DFT results

When WAs (space group Pnma) (+2% biaxial strain parallel to (001)) is calculated with r²SCAN, the density of electronic states g(E) within roughly 0.2 eV on either side of the Fermi level is 0.419 states/eV per atom, the energy relative to the unstrained structure is 9.184 meV atom⁻¹ and the ⟨σ_∥⟩ (tension positive) is 4.226 GPa.

When RuTiSc (space group P-62m) is calculated with GGA-PBEsol, the volume per atom is 17.3 Å³ per atom.

When PbGeBr4 (space group C2/m) is calculated with LDA, the bulk modulus B_0 is 22 GPa.

When Hg2ZnSSe2 (space group P3m1) is calculated with PET-OMat-S (machine-learned potential), the lowest optical-branch frequency at the BZ center (negative for an imaginary mode) is -104.5 cm^-1.